Q: What does r2SCAN+rVV10 give for the reaction O-H* + Si2Cl6 → O-SiCl3* + SiHCl3 (first ligand exchange; SiCl3 = trichlorosilyl) on α-cristobalite SiO2(101) with 4.9 single silanols per nm² (1.63 nm² cell)?
A: The q_Hirshfeld(reacting H) at the TS is 0.12 e, the highest occupied level of the slab relative to the vacuum level after the reaction and removal of any gaseous product is -7.98 eV, the energy of the slab's lowest unoccupied state relative to the vacuum level after reaction and removal of any gas-phase product is -1.47 eV and the μ_after − μ_before for the surface in this step (per cell, outward component, without any gaseous product) is 0.16 e Å.